Simulation summary

O(2×2)/Ru(0001) surface with hcp-site O at 1/4 ML coverage, surface O atom (bonded to Ru, and to B of the adsorbate; 0.9 Å above the adsorbate-free surface's top heavy atom) beside reacted BH3 (split into BH2 (on O and Ru) and H (on Ru)), coverage 0.99 per nm²
functional: r2SCAN+rVV10
remark: other products may be lower
internuclear distance of the oxygen-ruthenium bond: 2.12 Å
oxygen–boron bond distance to the adsorbate: 1.32 Å